Computed values

formula & symmetry & method & remark & result \\
\hline
Au2Si & Cmc2_1 & TM & - & DOS within ~0.2 eV of EF 0.142 states/eV per atom; structural energy difference relative to the Fm-3m form 2.75 meV atom⁻¹ \\
Mg3GaO & Pm-3m & DFT (LDA) & - & computed electronic band gap 0.00 eV \\
BaSeSO6 & R3 & DSH & - & computed electronic band gap 7.22 eV \\
InScGe2O7 & C2 & optB88-vdW & doubtful: it includes the strain energy of another functional's geometry & E_f -2.16 eV per atom \\
SrO3 & Aea2 & DFT (LDA) & - & average ε∞ 3.114; long-wavelength refractive index n∞ averaged over polarisation directions 1.765 \\
HfMo3C2N2 & P3m1 & MACE-MPA-0 (machine-learned potential) & - & Voigt–Reuss–Hill shear modulus 114.1 GPa; polycrystalline Young's modulus (Hill) 303.1 GPa; stiffness matrix element C11 425.8 GPa; stiffness matrix element C12 186.9 GPa; stiffness matrix element C13 225.8 GPa; stiffness matrix element C33 545.8 GPa \\
Ba2SrTl2AsP3 & Cm & hybrid DFT (HSE06) & - & E_f -0.74 eV per atom \\
Cd7S5Te2 & R3m & hybrid DFT (HSE06) & - & computed electronic band gap 0.66 eV \\